First-principles data

Zn3TeO6 (zinc orthotellurate) (space group No. 146) by r²SCAN => ΔEf -1.4 eV per atom